Simulation summary

Be-substituted wurtzite ZnO (25% cation-site substitution), (0001) film at +3% biaxial strain, one quasi-random Zn36Be12O48 cell, single domain; DFT (r2SCAN) (remark: the same calculation in r2SCAN+rVV10 missed its lab check); substrate-clamped piezoelectric constant d33,f in the out-of-plane direction: 8.53 pm/V
B-substituted wurtzite AlN (4.17% cation-site substitution), (0001) film at +3% biaxial strain, one quasi-random Al46B2N48 cell, single domain; DFT (r2SCAN) (remark: the same calculation in r2SCAN+rVV10 missed its lab check); substrate-clamped piezoelectric constant d33,f in the out-of-plane direction: 6.86 pm/V